compound  system  theory  remark  result
amorphous In-Zn oxide (In:Zn = 2:1)  O atom (bonded to 2 In and 2 Zn; 3.91 Å from the defect) at an O vacancy holding two H (charge +2; as one H on metal and a hydroxyl; the missing O was bonded to 4 In; nearest metals In at 2.1 Å, In at 2.3 Å, In at 2.3 Å, In at 2.7 Å and Zn at 3.7 Å)  HSE06 on r2SCAN geometries  such values missed their lab check; a learned potential made the glass  quadrupole coupling C_Q of ¹⁷O 2.52 MHz
zinc-blende SiGe  Nb_Si center, ordered alloy, defect charge -1, spin quantum number 1, close to Td  DD-PBE0 on HSE06 geometries  -  net spin on all the Ge atoms 0.30 electrons; net spin on all the Nb atoms 1.47 electrons; net spin on all the Si atoms 0.24 electrons
HBr adsorbed on bare Cu(110)  coverage 0.93 per nm², reacted: split into Br (on Cu) and H (on Cu), 1 Br-H bond opened  vdW-DF2  -  shortest bond from adsorbate Br to surface Cu 2.48 Å
gaseous RhH(CO)3  name: tricarbonylhydridorhodium  binary-encounter-Bethe (BEB) theory on G0W0 levels//ωB97X-D3(BJ)  not checked against measurements  total electron-impact ionization cross section at 10 eV 0.302 Å²; total electron-impact ionization cross section at 12 eV 1.14 Å²; total electron-impact ionization cross section at 15 eV 2.51 Å²; total electron-impact ionization cross section at 20 eV 5.25 Å²; total electron-impact ionization cross section at 30 eV 9.96 Å²; total electron-impact ionization cross section at 50 eV 14.1 Å²
reaction NiCp(NO)* → Ni(Cp)* + NO* on Ni-terminated δ-Ni2Si(100) (axes b < a < c) precovered with 13.4 Si per nm²  slab area 1.05 × 10⁻¹⁴ cm² per cell  rev-vdW-DF2  this method missed its lab check on clean surfaces' barriers; an adsorbed state may be short-lived  activation barrier from the adsorbed reactant 0.64 eV
sellaite (MgF2)  Ir_Mg center, at the chemical-potential limit giving the lowest formation energy, Δμ(Ir) = 0 eV, Δμ(Mg) = -7.32 eV (elemental references)  r2SCAN with HSE06 band edges  the defect may not keep this charge in a larger cell; an unsure finite-size correction; not checked against measurements  formation energy with Fermi level at valence band top (charge -4) 37.92 eV
H_i defect in amorphous In-Ti oxide, cation ratio In:Ti = 5:1  155-atom supercell, sample 1  HSE06  a learned potential made the glass; not checked against measurements; the RPA puts such levels lower in energy  transition level below conduction band (+1/-1, between each charge's most stable site, counting only the hydride at -1) -0.90 eV; transition level below conduction band (+1/-1, between each charge's most stable site) -0.45 eV
H interstitial in amorphous In-Hf-Zn-O (In:Hf:Zn = 3:1:2)  145-atom supercell, sample 2  HSE06 (relaxed in HSE06) + transition-state theory with r2SCAN prefactors  a learned potential made the glass; the activation energy is too high, to judge by measurements on In-Ga-Zn oxides  activation energy of the defect's diffusivity (charge +1, 100 to 400 °C) 1.13 eV; log10 of the diffusivity's Arrhenius prefactor in cm²/s (charge +1, 100 to 400 °C) -0.9
first transition state of silicon wet etching by HF2⁻, modelled as aqueous cleavage of the Si-Si bond of the cluster Si(OH)3-SiH2F  3 further explicit waters, etchant at 1 mol/L, associative path; at this point: Si-F forms  ωB97M-V/SMD//B3LYP-D4  -  Si-Si Wiberg bond order (bond to the leaving group) 0.86; intrinsic atomic orbital charge on the central Si 1.52 e; intrinsic atomic orbital charge on the leaving Si 0.81 e; Si-F Wiberg bond order (forming bond) 0.24
GeSe glass  one H2 molecule, bottleneck of one cell, d(center–nearest atom) = 2.4 Å in the unperturbed host, guest–host d_min = 2.49 Å for H···Se  r2SCAN on r2SCAN+rVV10 geometries  not checked against measurements; a learned potential made the glass; the top is approximate, as no saddle converged  barrier to permeation (highest point of the easiest path through the glass, relative to the free gas) 0.39 eV; barrier to diffusion (highest point of the easiest path through the glass, relative to the lowest site) 0.43 eV
clean Si(111)-2×2 adatom surface  reaction Si2Cl6(g) → SiCl3* + SiCl3* (dissociative adsorption; SiCl3 goes to the Si rest atom and SiCl3 to the Si adatom) at an adatom and the nearest rest atom (bare Si and bare Si), slab model with a 1.54 nm² lateral cell  r2SCAN+rVV10  not checked against measurements  reaction energy (from the separated reactants to the product) -2.53 eV
bare Ir(111) surface  reaction Hf(NMe2)4 → Hf(NMe2)3* + NMe2* (dissociative adsorption), slab model with a 1.02 nm² lateral cell  rev-vdW-DF2//r2SCAN+rVV10  r2SCAN+rVV10 missed its lab check on barriers; a higher saddle may lie on the way; crowded by its periodic images; the saddle covers only a later part of the step; the saddle covers only part of the step  reverse barrier 0.18 eV